ScZn3AlO6 in R3m; DFT-PBEsol; reciprocal of the direction-averaged inverse hole effective mass: 1.075 m_e
BaCr2O5 in Pmmn; HISS; theoretical electronic band gap: 3.91 eV